GaAlP2 (space group R3m), +1.2% shear strain between [0001] and [1-100]; DFT (PBE) (remark: doubtful: the cell may not be fully relaxed); hole eff. mass (directional harmonic avg.) 0.283 m_0; E$_{strain}$ 0.406 meV per atom; shear stress 0.523 GPa
ScGaO$_{3}$ (space group C2/m); RPBE (remark: doubtful); hole eff. mass (directional harmonic avg.) 1.562 m_0
MgCdSn2O6 (space group R3); DFT (PBEsol); hole eff. mass (directional harmonic avg.) 2.179 m_0
Sr$_{2}$H$_{3}$I (space group P$\bar{3}$m1), +2% uniaxial strain along [1-100]; DFT (r2SCAN); hole eff. mass (directional harmonic avg.) 0.378 m_0
CdHgZn$_{2}$S$_{4}$ (space group P3m1), P3m1 order with 30% unlike pairs; DFT (PBEsol); hole eff. mass (directional harmonic avg.) 0.445 m_0; relative energy taking the P3m1 atomic ordering with 20% unlike-species pairs as zero 0.744 meV per atom
Ge$_{5}$Si$_{11}$ (space group Pm), -0.5% biaxial strain in the (001) plane; GLLB-SC; hole eff. mass (directional harmonic avg.) 0.185 m_0
MgCd$_{2}$Zn$_{2}$Te$_{5}$ (space group Imm2), +2% biaxial strain in the (001) plane; DFT (PBEsol); hole eff. mass (directional harmonic avg.) 0.210 m_0; E$_{strain}$ 3.376 meV per atom; mean biaxial stress (tension positive) 0.887 GPa
anhydrite (CaSO4) (space group Cmcm), +0.8% uniaxial strain along [100]; DFT-LDA; hole eff. mass (directional harmonic avg.) 3.372 m_0; E$_{strain}$ 0.347 meV per atom; longitudinal stress in uniaxial tension (+) or compression (−) 1.023 GPa